{"formula": "ordered CaTiGe0.25Si0.75O5", "sg": "P1", "xc": "r2SCAN meta-GGA", "effective mass of holes at 16° to the bc-plane normal [m_0]": 1.5, "m_h* (16° from b) [m_0]": 6.8}
{"formula": "Ag8Sb5As3S16", "sg": "P1", "xc": "r2SCAN meta-GGA", "effective mass of holes at 9° to the bc-plane normal [m_0]": 0.55, "effective mass of holes at 3° to the c-axis [m_0]": 1.6, "effective hole mass at 9 degrees from the direction perpendicular to the a–c plane [m_0]": 3.8}
{"formula": "C7H5CaNO5", "sg": "P21/c", "xc": "r2SCAN+rVV10", "effective mass of holes at 3° to the bc-plane normal [m_0]": 12, "hole effective mass along [010] [m_0]": 16, "effective mass of holes at 3° to the c-axis [m_0]": 36}
{"formula": "SrAgW2O8", "sg": "P-1", "xc": "r2SCAN meta-GGA", "hole mass along an axis tilted 8° from [1−10] [m_0]": 0.33, "hole mass along an axis tilted 6° from [110] [m_0]": 1.7, "effective mass of holes along c* [m_0]": 38}
{"formula": "Cs2RbVOF5", "sg": "I4mm", "xc": "r2SCAN+U", "m_h* (ab plane) [m_0]": 39}
{"formula": "ordered Rb0.5K1.5ZnSn", "sg": "Pm", "xc": "r2SCAN meta-GGA", "hole mass along an axis tilted 14° from [10−1] [m_0]": 0.73, "hole effective mass along [010] [m_0]": 0.90, "hole mass along an axis tilted 16° from [101] [m_0]": 3.0}
{"formula": "Rb2Ca2UO6", "sg": "C2/m", "xc": "r2SCAN meta-GGA", "hole effective mass along [010] [m_0]": 2.8, "m_h* (9° from c*) [m_0]": 6.2, "effective hole mass along a direction 9° from the a axis [m_0]": 12}
{"formula": "AgAtCl2", "sg": "C2/m", "xc": "r2SCAN+rVV10", "hole effective mass along [010] [m_0]": 0.34, "effective mass of holes at 11° to the bc-plane normal [m_0]": 2.8, "effective mass of holes at 11° to the c-axis [m_0]": 5.2}
{"formula": "C12H16Cl4N2Pd", "sg": "C2/m", "xc": "r2SCAN+rVV10", "hole effective mass along the c axis [m_0]": 13}
{"formula": "K2Au2P2Se6", "sg": "C2/m", "xc": "r2SCAN+rVV10", "hole effective mass along [010] [m_0]": 0.50, "hole mass along an axis tilted 4° from [10−1] [m_0]": 1.4, "m_h* (21° from c*) [m_0]": 2.2}
{"formula": "Cs3AtO4", "sg": "Imm2", "xc": "r2SCAN+rVV10", "hole effective mass along [010] [m_0]": 0.49, "m_h* (∥ a) [m_0]": 34}
{"formula": "Li2AgF4", "sg": "C2/c", "xc": "r2SCAN meta-GGA", "effective mass of holes at 26° to the c-axis [m_0]": 32}
{"formula": "Li3IrH4", "sg": "Cmcm", "xc": "r2SCAN meta-GGA", "m_h* (∥ a) [m_0]": 0.093, "hole effective mass along the c axis [m_0]": 17, "hole effective mass along [010] [m_0]": 25}
{"formula": "La2GeAt2", "sg": "R-3m", "xc": "r2SCAN+rVV10", "m_h* (ab plane) [m_0]": 0.78, "hole effective mass along the c axis [m_0]": 8.9}
{"formula": "chalcopyrite cadmium silicon diarsenide", "sg": "I-42d", "xc": "r2SCAN meta-GGA", "m_h* (ab plane) [m_0]": 0.46, "hole effective mass along the c axis [m_0]": 0.17}
{"formula": "rutile GeO2", "sg": "P42/mnm", "xc": "r2SCAN meta-GGA", "m_h* (ab plane) [m_0]": 1.2, "hole effective mass along the c axis [m_0]": 1.9}